Task: estimate the r2SCAN result for cubic Laves phase YCo2.
Answer: DOS within ~0.2 eV of E_F 0.964 states/eV per atom, spin polarization around the Fermi energy -71.14 % and max. atomic spin moment m_s 1.397 μB

Task: estimate the PBEsol result for Cs2PbCl4 (space group C2/m).
Answer: lowest q = 0 optical phonon frequency ν_opt (minus sign if imaginary) 39.64 1/cm, average electronic part of the relative permittivity 3.315 and directionally averaged long-wavelength refractive index 1.821

Task: estimate the r2SCAN result for TaMnIr2 (space group Pmmm) (+1.5% biaxial strain in the (001) plane) (remark: not the ground state).
Answer: DOS within ~0.4 eV of E_F 0.602 states/eV per atom, spin polarization around the Fermi energy 0.83 % and max. atomic spin moment m_s 3.187 μB

Task: estimate the LDA result for Cs2 I6 K1 V1 (space group Fm-3m) (remark: doubtful: it includes the strain energy of another functional's geometry).
Answer: formation enthalpy -1.4 eV atom⁻¹